| crystal | space group | method | electron band mass [mₑ] |
|---|---|---|---|
| triclinic C15H30O4 | P1, triclinic | r²SCAN+rVV10 | 1.30 |